Experiment gives SrZrO3 (Pm-3m) a = 4.154 Å (cubic perovskite, high-temperature phase, stable above 1360 K) and a density of 5.48 g/cm³ (cubic, theoretical density). cubic SrZrO3 (#221) was studied in PBE, where its a-axis length equals 4.165 Å, its theoretical density equals 5.214 g cm⁻³, its nearest-neighbor distance averaged over all atoms equals 2.255 Å and its minimum Zr–neighbor distance d_min equals 2.082 Å.

Within PBE+D3(BJ), ZrSnSe4 (P-3m1) (-1.2% biaxial strain in the (0001) plane) is found to have an atomic volume of 24.5 A^3/atom.

Within LDA, In4NPAs2 (R3m) (-1.5% uniaxial strain along [0001]) is found to have a theoretical bandgap energy of 0.00 eV.

Within SevenNet-0 (machine-learned potential), Na2KVF6 (Fm-3m) is found to have a lowest optical phonon frequency at Γ (imaginary shown as negative) of -137.3 cm^-1.

Within SevenNet-0+D3(BJ) (machine-learned potential), Bi3SbTe6 (#160) (-1.6% biaxial strain parallel to (0001)) is found to have an atomic volume of 32.6 A^3/atom.

PtAg3 (#221) was studied in PW91, where its density of electronic states g(E) within roughly 0.2 eV on either side of the Fermi level equals 0.282 states/eV per atom and its mean Fermi speed equals 8.598 10⁵ m/s.

Within PBEsol, TiSiO4 (#3) (-1% biaxial strain parallel to (001)) (remark: doubtful) is found to have an average electron effective mass of 5.14 m₀.

In3Al2N5 (#44) was studied in PBEsol, where its theoretical density equals 5.884 g cm⁻³, its nearest-neighbor distance averaged over all atoms equals 1.974 Å, its a-axis length equals 3.328 Å, its lattice constant b equals 16.73 Å, its lattice constant c equals 4.750 Å and its N-site bond length averaged over the 4 nearest neighbours equals 2.054 Å.

Al3As2Sb (#156) was studied in r2SCAN+D3(BJ), where its formation energy equals -0.44 eV atom⁻¹.

Within LDA, Pd8Ge3Si (#25) (P = 16 GPa) is found to have a density of electronic states g(E) within roughly 0.4 eV on either side of the Fermi level of 0.398 states/eV per atom.

KLaIrO4 (#107) was studied in PBEsol, where its atomic volume equals 13.6 A^3/atom.

CdCu3O4 (#6) (P = 10 GPa) was studied in revPBE+D3(BJ), where its density of states at the Fermi level equals 0.527 states/eV per atom.